Computed values

CrPtS4 (P2/m), biaxially strained by +2% in the (100) plane by HSE06 => net magnetization 0.46 μ_B/atom
Mn3Ag2Cu5 (P4/mmm), on the lattice of Mn3Ag2Zn5 by PBEsol => net magnetization 1.11 μ_B/atom
MnCoPdNi (Pmm2), biaxially strained by -3% in the (001) plane by PBE => net magnetization 1.58 μ_B/atom
ordered GdGa0.5Al0.5O3 (R-3) by PBEsol+U => net magnetization 1.40 μ_B/atom
LiFeS2O8 (C2/m), biaxially strained by -1.5% in the (100) plane by PBE+U => net magnetization 0.42 μ_B/atom
Mo3ReS4Se4 (P3m1), 4 GPa by PBE+D3(BJ) => net magnetization 0.00 μ_B/atom
TaRuC2 (P4/mmm) by PBEsol => net magnetization 0.09 μ_B/atom
AgFeZn2F7 (Imma) by PBE+U => net magnetization 0.00 μ_B/atom
Mn2Au (Cmcm) by PBEsol => net magnetization 0.00 μ_B/atom
CoNiB (Fmmm), 4 GPa by LDA => net magnetization 0.21 μ_B/atom
Li2FeTe2 (P-4m2) by PBE (remark: not the ground state) => net magnetization 0.80 μ_B/atom
SrCaFeNbO6 (F-43m), at 20 GPa by PBE (remark: doubtful) => net magnetization 0.10 μ_B/atom
SnPt2ReS8 (Cm) by LDA => net magnetization 0.04 μ_B/atom
VReSe4 (P-6m2), using the WReSe4 cell parameters by LDA => net magnetization 0.00 μ_B/atom
HfVTe4 (P2/m) by HSEsol => net magnetization 0.27 μ_B/atom
FePtPdNi (Pmmm), biaxially strained by -4.5% in the (010) plane by PBEsol => net magnetization 1.11 μ_B/atom
VO2(B), uniaxial strain ∥ [100]: -1% by PBEsol => net magnetization 0.33 μ_B/atom
LaMnSbO (P4/nmm), using the LaZnSbO cell parameters by PBE => net magnetization 0.95 μ_B/atom
MnFe3Ge8 (C222) by PBEsol => net magnetization 0.35 μ_B/atom
Mn2CoNi (Pmmm) by PBE => net magnetization 0.02 μ_B/atom
BaCuVF6 (P-31c) by PBE+U => net magnetization 0.22 μ_B/atom
La2NiAlO6 (P4/mmm) by r2SCAN (remark: doubtful) => net magnetization 0.05 μ_B/atom
LiFeO2 (R3m) by r²SCAN+rVV10 (remark: not the ground state) => net magnetization 1.25 μ_B/atom
Fe3Co2Pd (P4/mmm), using the Fe3Co2Ni cell parameters by WC => net magnetization 2.01 μ_B/atom
FePt2 (I4/mmm) by PBE => net magnetization 1.20 μ_B/atom
ordered MnSe0.5Te0.5 (P2/m), uniaxial strain ∥ [001]: +1.5% by PBEsol => net magnetization 0.00 μ_B/atom
K2NiF4-type Sr2MnO4 by HSE06 => net magnetization 0.00 μ_B/atom
tetragonal PbVO3, biaxially strained by +2.25% in the (001) plane by PW91 => net magnetization 0.00 μ_B/atom
Ni2Cu3 (R-3m), uniaxial strain ∥ [0001]: +2% by PBEsol (remark: doubtful) => net magnetization 0.04 μ_B/atom
Na2Ti8CrO19 (C2/m) by r2SCAN => net magnetization 0.07 μ_B/atom
RhCo (R-3m), 1.5 GPa by PBE => net magnetization 1.07 μ_B/atom
Eu2Mn12Co5 (R-3m) by PBE+U => net magnetization 0.14 μ_B/atom